Computed values

Compound  Case  Functional  Remark  ε(+1/0) − E_VBM, Si [eV]  Trap depth below the Si conduction band, +1/0 transition [eV]  E(+1/0) − EV, with EV of amorphous SiO2 [eV]  (+1/0) charge transition level below the CBM of amorphous SiO2 [eV]
structural model 4 of the Si(001)/SiO2 interface  Si dangling bond (backed by three Si, a centre of the Pb family) near the interface, 1.3 Å from interface 1 on the Si side  HSE  one site in one model; one charge is only metastable; this method failed its lab check  -0.16  1.28  3.25  4.23